Computed values

According to r²SCAN, TbSeO<sub>3</sub>Cl [Pnma] has a formation energy of -2.22 eV/atom.
According to r²SCAN, MgPb<sub>7</sub>Se<sub>4</sub>S<sub>4</sub> [Cm] has a formation energy of -0.76 eV/atom.
At the AM05 level, Ti<sub>12</sub>Zn<sub>2</sub>AlGa [Fm-3] (remark: doubtful: it includes the strain energy of another functional's geometry) shows a formation energy of -0.23 eV/atom.
At the HSE06+D3(BJ) level, Zr<sub>4</sub>I<sub>4</sub>BrCl<sub>3</sub> [P1] shows a formation energy of -1.56 eV/atom.